An In atom (bonded to 6 O; to 5 O without the defect; 3.25 Å from the defect) at interstitial H (charge +1; as a hydroxyl; nearest metals Ga at 2.4 Å, Zn at 2.4 Å, Zn at 2.6 Å, Zn at 2.9 Å and Zn at 3.2 Å) in amorphous InGaZnO4 quenched at 270 K/ps was studied in LAK on r2SCAN geometries (remark: such values missed their lab check, which had only other elements; a learned potential made the glass), where its indium-115 quadrupolar coupling C_Q equals 155 MHz.